amorphous SiO2 after drying, with 1.4 free OH/nm² and exposed, strained Si centers, Cl atom (in Cl3Si; bonded to Si; one of 3 alike) of reacted SiHCl3 (split into Cl3Si (on O) and H (on Si)), adsorption density 0.69 nm⁻²
functional: HSE06 ΔSCF on r2SCAN+rVV10 geometries
remark: not checked against measurements; one small patch, and a learned potential made the glass; the surface is metastable, as it has a lower form; other products may be lower
Cl 2p3/2 core-level shift with respect to Si-bound Cl in gaseous SiHCl3: -0.53 eV